{"compound": "SrSn2Cl6·5H2O", "space_group": "C2/c, No. 15", "method": "r2SCAN+rVV10 shifted to the HSE06 gap", "index of refraction along b at a wavelength of 589 nm": 1.87, "refractive index at 589 nm in a direction 24° from the a axis": 1.89, "principal refractive index at 589 nm (axis inclined 50° to c)": 1.91}
{"compound": "Fr2GeP2", "space_group": "Ibam, No. 72", "method": "r2SCAN+rVV10 shifted to the HSE06 gap", "long-wavelength index of refraction": 2.47, "high-frequency dielectric constant ε∞": 6.11, "RI at 589 nm": 2.77, "optical birefringence (λ → ∞)": 0.266, "birefringence value (Δn) at λ = 589 nm": 0.305, "optical absorption edge at 1 μm⁻¹ (direct transitions only) [eV]": 2.26}
{"compound": "BeFe2PaO6", "space_group": "P1, No. 1", "method": "HSE06", "calculated E_gap [eV]": 1.89}
{"compound": "Ba6Sc2Al4O15", "space_group": "P2/c", "method": "r2SCAN", "K/μ": 1.69, "longitudinal acoustic velocity [km/s]": 6.07, "speed of sound (transverse waves) [km/s]": 3.49, "average sound speed v_avg [km/s]": 3.88, "characteristic Debye temperature Θ [K]": 469, "amorphous limit of the lattice thermal conductivity [W/(m·K)]": 1.2}
{"compound": "CaPdAs", "space_group": "P-6m2", "method": "r2SCAN", "mean atoms-in-molecules (AIM) basin volume for Ca [Å³]": 13.8, "mean atoms-in-molecules (AIM) basin volume for Pd [Å³]": 24.1, "mean atoms-in-molecules (AIM) basin volume for As [Å³]": 25.8}
{"compound": "Zr2TiPt4Sb4", "space_group": "I-42m", "method": "r2SCAN", "average QTAIM charge of Zr [e]": 1.75, "average QTAIM charge of Ti [e]": 1.58, "average QTAIM charge of Pt [e]": -1.41, "average QTAIM charge of Sb [e]": 0.14}
{"compound": "ScHf4Zn5", "space_group": "P4/mmm", "method": "r2SCAN", "unscreened Drude plasma energy [eV]": 2.77, "minimum unscreened ħω_p over polarizations [eV]": 2.25, "energy of the lowest plasmon mode [eV]": 14.86, "solar absorptance of an opaque sample [%]": 45, "visible transmittance T_vis at a film thickness of 10 nm [%]": 19, "width of the photon-energy range with hyperbolic dispersion [eV]": 0.00}
{"compound": "Ca3SiH2", "space_group": "Cmcm, No. 63", "method": "r2SCAN", "number of electrons in occupied 3p states per Si atom": 4.4, "band center ε_3p − E_VBM of occupied Si states [eV]": -0.82, "number of electrons in occupied 1s states per H atom": 1.7, "band center ε_1s − E_VBM of occupied H states [eV]": -3.89}